Computed values

When tetraisopropoxohafnium adsorbed on amorphous SiO2 surface bearing 4.1 OH groups per nm² (simulation cell cross-section 1.45 nm²) is calculated with transition-state theory on r²SCAN+rVV10 (remark: not checked against measurements; one patch of a glass that a learned potential made; the slab has a lower form), the activation energy for molecular desorption from the Arrhenius equation at 250 °C is 1.64 eV, the log10 of the pre-exponential factor for molecular desorption in s⁻¹ at 250 °C is 21.3, the common logarithm of k_des in s⁻¹ for the molecularly adsorbed species leaving intact at 150 °C is 1.7, the common logarithm of k_des in s⁻¹ for the molecularly adsorbed species leaving intact at 250 °C is 5.5, the common logarithm of k_des in s⁻¹ for the molecularly adsorbed species leaving intact at 350 °C is 8.0 and the common logarithm of k_des in s⁻¹ for the molecularly adsorbed species leaving intact at 450 °C is 9.8.